crystal; symmetry; system; functional; remark; result
an As dangling bond (backed by one As, one Ga and one In) near the interface of Al2O3 on As-terminated In0.5Ga0.5As(001); -; 1.4 Å into the In0.5Ga0.5As from interface 2, the lower As-terminated (001) face of In0.5Ga0.5As against Al2O3, total charge 0, reaction: As• + H2 → As-H + H; HISS; "one path at one site in one model; the dangling bond's spin starts on another atom; not checked against measurements"; reaction energy for infinitely separated reactants and products 1.47 eV
a-InGaZnO4; -; "O atom (bonded to 3 In and 1 Zn; to 4 In without the defect; 3.22 Å from the defect) at an O vacancy (charge +2; the missing O was bonded to 1 In and 2 Zn; nearest metals Zn at 2.0 Å, In at 2.2 Å, Zn at 2.4 Å, Ga at 2.7 Å and Ga at 2.7 Å)"; LAK on r2SCAN geometries; "such values missed their lab check; a learned potential made the glass"; C_Q (e²qQ/h) of ¹⁷O 3.34 MHz
SiO2 layer on the 4H-SiC(1-100) surface; -; "C atom (bonded to 3 Si at 1.79 to 1.80 Å; 1.7 Å from the defect's centre; 0.4 Å into the 4H-SiC from the interface) at interstitial H (charge -1; 1.2 Å into the amorphous SiO2 from the interface) in a stack"; HSE06 ΔSCF; "atoms' shifts narrowly missed their lab check; one small model of the interface; its carriers may lie in a trap of the stack's own; the H stays a proton, with its electrons on the stack's own atoms"; C 1s core-level shift (CLS) referenced to the average binding energy inside the 4H-SiC with the defect absent -2.10 eV
WO3; P21/c; Mn atom occupying a W lattice site (Mn_W), Δμi = 0 for all elements, relative to the elemental phases; HSE; "a hybrid suits this metal reservoir poorly; not checked against measurements"; "formation energy with the Fermi level at midgap 5.37 eV; q minimizing the formation energy E_f(q) at EF = Eg/2 above the VBM -2 e; energy of formation for net charge +1 with the electron chemical potential at the VBM 3.94 eV; energy of formation for net charge -2 with the electron chemical potential at the VBM 8.53 eV; energy of formation for net charge -4 with the electron chemical potential at the VBM 13.09 eV"
amorphous Ga-Zn oxide (Ga:Zn = 2:1); -; "Zn atom (bonded to 4 O; 3.51 Å from the defect) at interstitial H (charge -1; as H on metal; nearest metals Ga at 1.5 Å, Ga at 3.3 Å, Zn at 3.3 Å, Ga at 3.3 Å and Ga at 3.4 Å)"; HSE06 on r2SCAN geometries; "such values missed their lab check; a learned potential made the glass; usually not the lowest form at this charge; includes a lasting rearrangement of the glass"; ⁶⁷Zn NMR quadrupolar coupling parameter C_Q 30.9 MHz
H-terminated Si(100)-(2×1) (one H per dimer atom); -; "surface Si atom (bonded to 3 Si, and to C of the adsorbate; level with the adsorbate-free surface's top heavy atom) beside the adsorbed product of the step Si-H* + CoCp2 → Si-C5H5* + CoH(C5H5), surface coverage 0.85 nm⁻²"; r2SCAN ΔSCF on r2SCAN+rVV10 geometries; the product may have lower forms; "EB(Si 2p3/2) (adsorbate-free surface E_vac = 0, calibrated to one experimental line) 104.25 eV; ΔEB(Si 2p3/2) relative to the substrate line 0.40 eV; initial-state component of the Si 2p3/2 binding energy shift with respect to the substrate line 0.25 eV; final-state contribution to the Si 2p3/2 core-level shift relative to the substrate peak 0.15 eV"
amorphous In-Zn mixed oxide with a molar In-to-Zn ratio of 1:2; -; "O atom (bonded to 2 In and 2 Zn; 3.14 Å from the defect) at interstitial H (charge +1; as a hydroxyl; nearest metals Zn at 2.3 Å, Zn at 2.4 Å, Zn at 2.5 Å, In at 2.6 Å and Zn at 2.7 Å)"; r²SCAN; "not checked against measurements; a learned potential made the glass; includes a lasting rearrangement of the glass; without the cell's charged background, about 0.2 eV higher per unit of positive charge; with the core hole its sign may differ"; "initial-state O 1s binding energy relative to the average for oxygen in the defect-free film 0.12 eV; initial-state O 1s core-level shift (CLS) from the same atom's binding energy in the pristine structure 0.07 eV"
interfacial Au in the Cu(111)/N-TaN(0001) coincidence interface (N-terminated TaN, WC structure type); -; solute on the most compressed Cu site, one per 0.66 nm², 4:3 cell match, 30° rotation, TaN strain -0.6% and -0.6%; r²SCAN; "not checked against measurements; an idealized interface, with no sites tried inside the TaN"; segregation energy ΔE_seg from a bulk Cu substitutional site (negative if bound) 0.66 eV
O_i defect in amorphous In-Ga-Zn oxide, cation ratio In:Ga:Zn = 4:1:1; -; at a site where it rests at charge 0 as a peroxide ion, with O bonded to In at 2.32 Å, In at 2.35 Å, Zn at 2.49 Å, and O bonded to In at 2.24 Å, In at 2.27 Å, In at 2.62 Å; r²SCAN; "a learned potential made the glass; not checked against measurements, and a related check on crystals missed; a single hole may be bound too weakly; one site in one model; includes a lasting rearrangement of the glass"; "double acceptor level (1-/2-) below Ec 0.73 eV; double acceptor level (1-/2-) above Ev 0.55 eV"
gas-phase reaction IrF6 + CH3SH → Ir(CH3S)F5 + HF; -; -; ωB97X-D3(BJ); -; "reacting Ir-F bond length in reactant 1 1.83 Å; Mayer bond index for the Ir-F bond that reacts in the first reactant 0.96; Hirshfeld atomic charge on iridium in reactant 1 0.87 e; length of the reacting H–S bond in the second reactant 1.34 Å; H–S Mayer bond order in the second reactant (reacting bond) 0.98"
α-GaN; -; F–P complex (F_i–P_N), μ_tot(q = +2) = 1 μB, μ_tot(q = +1) = 0 μB, q = +1 in a metastable atomic configuration; r²SCAN; "it has rearranged away from the named sites; one charge is never the lowest (negative U); such energies were too low in their lab check"; "Eem^vert (e⁻ capture, initial q = +2) 0.65 eV; E_opt (vertical), electron photoionization to the conduction band from charge +1 2.01 eV; Eem for hole capture at q = +1 (vertical, if radiative) 0.35 eV; vertical excitation energy from the VBM to the defect level, initial charge state +2 1.71 eV"
the gas-phase reaction MoCp2 + SiH3NHSiH3 → MoH(N(SiH3)2)Cp2; -; "second reactant: a molecular model of an imide bridge; surface modeled: silicon nitride"; PBE0-D3(BJ)//ωB97X-D3(BJ); not checked against measurements; transition-state enthalpy relative to the separated reactants at 298 K for the triplet pathway 114.9 kJ/mol
hydroxylated monoclinic HfO2(-111) with 2.3 terminal OH and 2.3 bridging OH per nm², after 4.6 exchanges per nm² of OH for F; -; one impact of a neutral 25 eV Ar atom, impinging normally, impact parameters 1.81 Å (O, 0.2 Å below the top) and 0.91 Å (O, 1.0 Å below the top), slab 0 K, at the peak-force instant for the projectile; RPBE on r2SCAN geometries; "not checked against measurements; one trajectory, not a mean"; potential energy change ΔE_pot from the resting slab and far-off projectile 15.49 eV
interstitial H near the interfaces of Hf0.5Zr0.5O2 on an interfacial SiO2 layer on Si(001); -; 2.1 Å deep in amorphous SiO2, measured from interface 2, its first interface with Hf0.5Zr0.5O2, bonded to 1 O when charged +1, to 1 Hf when charged -1; HISS; "one site in one model; shallow levels aren't counted"; "equilibrium trap charge state with EF at Ev of Si 1 e; charge state of lowest formation energy at the Si conduction band minimum -1 e"
amorphous phase of In-Ga-Zn-O with 2:1:2 cation stoichiometry; -; "O atom (bonded to 3 In and 1 Ga; 3.93 Å from the defect) at interstitial H (charge -1; as a hydroxyl; nearest metals Zn at 2.6 Å, Zn at 2.7 Å, In at 2.7 Å, Ga at 3.0 Å and Zn at 3.2 Å)"; r²SCAN; "such values missed their lab check; a learned potential made the glass; it may ionize in a larger cell; metals trap two of the electrons, and in HSE06 such forms are almost never as stable as charge +1; includes a lasting rearrangement of the glass"; "C_Q (e²qQ/h) of ¹⁷O 3.33 MHz; electric field gradient asymmetry parameter 0.43"
single Cd atom on free-standing ML h-BN with an N-rich 5-7 tilt grain boundary (N-N bonds, misorientation 21.8°); -; -; HSE06+rVV10 on r2SCAN+rVV10 geometries; the same calculation in r2SCAN+rVV10 missed its lab check; "depth of the deepest binding site below the free-atom energy (positive if bound) 0.20 eV; transition-state energy for penetration relative to the free atom 5.25 eV; energy of the most strongly bound site measured from the adatom state on the pristine sheet -0.04 eV; transition-state energy of through-layer migration, adatom on the pristine layer as reference 5.42 eV"
cubic Y2O3; Ia-3; Sn on Y's site, on the Y site with 6 O neighbours at a mean 2.28 Å, net spin 1 μB at charge 0 and 0 μB at charge -1; r²SCAN; "one charge is never the lowest (negative U); this method missed its lab check"; "acceptor level (0/1-) above Ev 2.87 eV; acceptor level (0/1-) below Ec 1.80 eV"
amorphous Ga2O3; -; Ga atom (bonded to 4 O at 1.82 to 1.99 Å), defect-free, quenched sample 5; r²SCAN; "such values missed their lab check; a learned potential made the glass"; "C_Q(⁷¹Ga) 21.9 MHz; electric field gradient asymmetry parameter 0.51"
bixbyite In2O3; Ia-3; vacancy–Zn complex (V_In–Zn_In), first In site 6-coordinate by O, mean 2.18 Å, second In site 6-coordinate by O, mean 2.19 Å, spin-only moments 4 μB (charge +2) and 3 μB (charge +1); r²SCAN; "the same atoms are lower as another defect; the spin is unsure; one charge would lose its carrier to a band; from an extrapolated curve; such values missed their lab check"; "Franck–Condon relaxation energy in charge state +2 after a vertical transition from charge state +1 0.31 eV; Huang–Rhys factor S for relaxation in charge state +2 from the geometry of charge state +1 7.7"
1T-HfS2-monolayer-supported Pd6 cluster; -; lowest-energy flat-lying configuration; r2SCAN+rVV10; -; "minimum Pd-Pd interatomic distance in the cluster 2.69 Å; closest contact with a surface S atom 2.31 Å; sum of the Bader charges of the cluster atoms 0.03 e; total Hirshfeld spin moment of the cluster 0.0 Bohr magnetons; adhesion energy relative to the free cluster frozen in its supported geometry (positive = bound) 13.51 eV"
amorphous Ga-Zn mixed oxide with a molar Ga-to-Zn ratio of 1:1; -; "11 O atoms (those within 4 Å of the defect) at an O vacancy holding one H (charge -1; as H on metal; the missing O was bonded to 1 Ga and 3 Zn; nearest metals Ga at 1.8 Å, Zn at 2.6 Å, Zn at 2.6 Å, Zn at 2.7 Å and Ga at 2.8 Å)"; r²SCAN; "not checked against measurements; a learned potential made the glass; metals trap two of the electrons; includes a lasting rearrangement of the glass; without the cell's charged background, about 0.2 eV higher per unit of positive charge"; average initial-state O 1s core-level binding energy shift relative to the same atoms in the defect-free structure 0.10 eV
Sb_2 cluster on the clean GaAs(110) surface; -; lowest total energy among the structures sampled, no cluster-surface reaction; HSE06+D3(BJ)//r2SCAN+rVV10; the same calculation in r2SCAN+rVV10 missed its lab check; "Eb/n relative to isolated adatoms (positive = attractive) 0.46 eV; E_detach (one atom to an isolated adatom) 0.91 eV; cluster binding energy per atom with respect to atoms in vacuum (> 0 if bound) 2.53 eV"
(101)-oriented α-cristobalite SiO2 with a single-silanol surface concentration of 4.9 × 10¹⁴ cm⁻²; -; "V atom (in Cl2H2O2V; bonded to 2 O and 2 Cl, and to O of the surface) of the adsorbed product of the step O-VOCl2* + H2O → O-VCl2(OH)2* (earlier: VOCl3 binds at O-H and loses Cl as HCl), surface coverage 0.61 nm⁻²"; r2SCAN ΔSCF on r2SCAN+rVV10 geometries; "not checked against measurements; the product may have lower forms; less sure, as electrons probably drifted into a level that the hole pulls down; less sure for a transition metal in a compound"; "ΔEb(V 2p3/2) relative to the V site with bonds to O and 3 Cl in an isolated VOCl3 molecule -0.46 eV; final-state (screening) contribution to the V 2p3/2 binding-energy shift relative to V bonded to O and 3 Cl in gaseous VOCl3 -1.27 eV"
amorphous In-Ga-Zn oxide (In:Ga:Zn = 1:3:6); -; "Zn atom (bonded to 4 O; 3.70 Å from the defect) at interstitial H (charge +1; as a hydroxyl; nearest metals Zn at 2.5 Å, Zn at 2.5 Å, Zn at 2.6 Å, Ga at 3.1 Å and In at 3.6 Å)"; HSE06 on r2SCAN geometries; "such values missed their lab check; a learned potential made the glass; includes a lasting rearrangement of the glass"; ⁶⁷Zn NMR quadrupolar coupling parameter C_Q 29.3 MHz
transfer of one oxygen atom from HCOOH* to the surface, leaving CHOH*, on Mo(110) initially covered with 2.3 EtCp groups/nm²; -; surface cell area 1.75 nm²; RPBE//rev-vdW-DF2; -; "forward barrier Ea,fwd, referenced to the adsorbed reactant 0.66 eV; Ea,rev (from separately adsorbed products) 1.15 eV"
CH2CCHC(CH)O* → CH2CCHCO* + CH* on Al/Ru-terminated RuAl(110); -; -; RPBE//rev-vdW-DF2; -; forward barrier Ea,fwd, referenced to the adsorbed reactant 0.50 eV
reaction Ni(tmeda)Cl2(g) + 10/3 SiH2I2(g) → NiSi(s) + tmeda(g) + 5/3 SiI4(g) + 2/3 SiHCl3(g) + 3 H2(g); -; tmeda: tetramethylethylenediamine; rev-vdW-DF2; this method missed its lab check, putting depositions too far uphill; "reaction energy (electronic) -2.17 eV; ΔG_rxn (200 °C, each gas at 1 bar) -3.30 eV; ΔG_rxn (300 °C, each gas at 1 bar) -3.50 eV; ΔG_rxn (400 °C, each gas at 1 bar) -3.71 eV"
bare α-Al2O3(0001); -; "F atom (bonded to C; F-C 1.33 Å; one of 3 alike) of intact adsorbed hexafluorobutadiene, coverage 0.73 per nm²"; HSE06 ΔSCF on r2SCAN+rVV10 geometries; not checked against measurements; F 1s CLS relative to gas-phase C4F6 (F bonded to C, averaged over 3 atoms) -2.20 eV
rhombohedral LaAlO3; R-3c; Ca on La's site next to a vacancy of O, charge +1, atom: Al with 5 O at 1.77 to 1.87 Å, 2.1 Å from the defect; HSE06 ΔSCF on r2SCAN geometries; such values missed their lab check, which had only other elements; Al 2p XPS chemical shift relative to the defect-free host 0.20 eV
CaCu9Cd2; P4/mbm; relaxed using the r2SCAN functional; PBEsol + Boltzmann transport with a constant mean free path; the same calculation in r2SCAN missed its lab check; "weak-field ordinary Hall coefficient at 295 K with the magnetic field along the a axis -0.619 ×10⁻¹⁰ m³/C; 295 K low-field ordinary Hall coefficient (B along c, electrons negative, holes positive) -1.84 ×10⁻¹⁰ m³/C; ordinary Hall coefficient R0 in the weak-field limit at 295 K, averaged over directions (negative for electron-like carriers) -1.03 ×10⁻¹⁰ m³/C"
gas-phase reaction NbCl3I2 + HI → NbCl2I3 + HCl; -; -; transition-state theory with Eckart tunneling on r2SCAN-D4//ωB97X-D3(BJ); the same calculation in ωB97M-V missed its lab check on rates; "log₁₀ of the second-order rate constant (cm³ molecule⁻¹ s⁻¹) in the infinite-pressure limit at 100 °C -16.8; log₁₀ of the second-order rate constant (cm³ molecule⁻¹ s⁻¹) in the infinite-pressure limit at 200 °C -16.2; log₁₀ of the second-order rate constant (cm³ molecule⁻¹ s⁻¹) in the infinite-pressure limit at 300 °C -15.7; log₁₀ of the second-order rate constant (cm³ molecule⁻¹ s⁻¹) in the infinite-pressure limit at 400 °C -15.4"
O vacancy near the interface of HfO2/SiO2 on Si(001) (model 2); -; 1.1 Å into the amorphous HfO2 from interface 3, the second SiO2/HfO2 interface, bonded to 2 hafnium and 1 silicon atoms; HISS; "one site in one model; includes a wider rearrangement of the stack; not converged with the cell's size; a lower structure may be missing; the same calculation in HSE06 missed its lab check"; disproportionation energy U_eff for 2 D^q → D^(q+1) + D^(q−1), q = +1 -1.90 eV